crystal  theory  result
a random fcc Cu0.833Al0.167 alloy  r2SCAN  mean Bader charge of Cu -0.30 e; mean Bader charge of Al 1.51 e
Cu₀.₆₆₇Zn₀.₃₃₃ (fcc, random solid solution)  r2SCAN  mean Bader charge of Cu -0.08 e; mean Bader charge of Zn 0.15 e
Cu₀.₉₁₇Pd₀.₀₈₃ (fcc, random solid solution)  r2SCAN  mean Bader charge of Cu 0.03 e; mean Bader charge of Pd -0.38 e
Cu₀.₉₁₇Ge₀.₀₈₃ (fcc, random solid solution)  r2SCAN  mean Bader charge of Cu 0.00 e; mean Bader charge of Ge -0.05 e